First-principles data

| Compound | Space group | System | Theory | Remark | Result |
|---|---|---|---|---|---|
| Sn₄CdSe₅ | I4/m | - | PET-OMAD-S (machine-learned potential) | - | lowest optical phonon frequency at Γ (imaginary shown as negative) 27.76 cm^-1 |
| VMoS4 | Amm2 | - | HSE06+D3(BJ) | - | D(E) averaged from about 0.2 eV below to about 0.2 eV above E_F 0.295 states/eV per atom |
| BaCu₂ | P6/mmm | - | r²SCAN | - | E_f 0.01 eV per atom |
| MgCd₂ZnS₄ | R3m | - | WC | - | calculated E_g (direct) 1.531 eV |
| Er2PdAg | P4/mmm | - | MACE-MPA-0 (machine-learned potential) | - | lowest optical phonon frequency at Γ (imaginary shown as negative) 61.19 cm^-1 |
| Pb₄Se₃Te | R3̄m | - | r²SCAN | - | calculated energy band gap 0.77 eV |
| In₃AlAs₄ | R3m | +0.8% uniaxial deformation along [112̄0] | HSE06 | - | calculated E_g (direct) 0.764 eV; strain energy 0.467 meV atom⁻¹; applied uniaxial stress (σ > 0 for tension) 0.690 GPa |
| Sc2AlN | P63/mmc | - | LDA | - | D(E) averaged from about 0.2 eV below to about 0.2 eV above E_F 0.579 states/eV per atom |
| Nb₅CN₄ | P6̄m2 | - | PBEsol | - | volume per atom 10.8 A^3/atom |
| MgCuZn2Se4 | I-42m | - | PET-OMAD-S (machine-learned potential) | without LO-TO splitting | highest phonon wavenumber at q = 0 (without LO–TO splitting) 281 cm^-1 |
| ScInAlN3 | P3m1 | at 4 GPa | PET-OMAD-S (machine-learned potential) | - | volume per atom 10.5 A^3/atom |
| MgZn₄Se₂Te₃ | R3m | - | PET-MAD-S 1.6+D3(BJ) (machine-learned potential) | - | lowest optical phonon frequency at Γ (imaginary shown as negative) 29.80 cm^-1 |
| In₂AlAs₂Sb | I4̄m2 | under an applied pressure of 3 GPa | HSE06 | - | calculated energy band gap 1.03 eV |
| NbSiP | P4/nmm | - | PET-OMAD-S (machine-learned potential) | without LO-TO splitting | highest phonon wavenumber at q = 0 (without LO–TO splitting) 458 cm^-1 |
| NaCa₂AgBr₆ | R3 | - | PBEsol | - | E_f -1.71 eV per atom |
| SrPb5Se6 | C2/m | - | HSE06 | without LO-TO splitting | highest phonon wavenumber at q = 0 (without LO–TO splitting) 145 cm^-1 |